Simulation summary

At the HSE06+D3 level, a two-dimensional structure of TaSe2H (R3m) (1 layer) shows a height between the outermost atoms of 3.480 Å and a lattice constant a of 3.401 Å.

At the r2SCAN level, substitutional silver on the nickel site (Ag_Ni) in Ni3In (P6_3/mmc) (8.33% Ag) shows a density of states within about 0.4 eV of the Fermi level of 0.808 states/eV per atom, a spin polarisation near the Fermi level of -38.86 % and a largest spin moment on one atom of 0.365 μB.

At the MACE-MPA-0 (machine-learned potential) level, Ir2CoZn (R3m) shows a shear modulus (Hill average) of 105.0 GPa, a Young's modulus (Hill average) of 276.4 GPa, an elastic constant C11 of 437.0 GPa, an elastic constant C12 of 185.4 GPa, an elastic constant C13 of 157.9 GPa and an elastic constant C33 of 386.4 GPa.

At the r2SCAN level, a (100)-oriented AgCuZn2 surface (I-4m2) (9.3 Å film) (remark: doubtful) shows a density of states within about 0.2 eV of the Fermi level of 0.310 states/eV per atom.

At the r²SCAN+rVV10 level, the (10-10) surface of NiRhF6 (R-3) (5.7 Å film) shows a computed band gap of 0.5 eV.

According to HSE06, substitutional scandium on the molybdenum site (Sc_Mo) in a sheet of WMoS4 (1 in 6) (remark: doubtful: it includes the strain energy of another functional's geometry) has a substitution energy of 0.7 eV.

At the HSE06 level, CaMgTi4O8 (Amm2) shows a formation energy of -3.0 eV per atom.

According to PBEsol, the (100) surface of Ni5Ge (C2/m) (7.4 Å film) has a surface energy of 2.5 J/m².